First-principles data

DFT-r2SCAN gives L12 TiNi3 (Pm-3m) a computed E_g of 0.00 eV.

HSE06+D3 predicts that a sheet of LiScI4 (C2/m) (4 layers) has a computed E_g of 2.63 eV.

DFT-HSE06 predicts that a thin (001)-oriented layer of Ni8Ga2Sb (~11 Å thick, indexed on the ordered crystal's axes, outermost Ni replaced by Ru) has a computed E_g of 0.00 eV.

DFT-HSE06 gives CdIn2GeAs4 (I-42m) a computed E_g of 0.40 eV.